Computed values

At the PET-OMAD-S (machine-learned potential) level, rhombohedral GeSi₃ (space group R3̄) shows a volume of 18.6 Å³ per atom. At the HSE06 level, RbPbSbCl6 (space group P312) (at 0.5 GPa) shows a calculated smallest direct gap of 3.818 eV.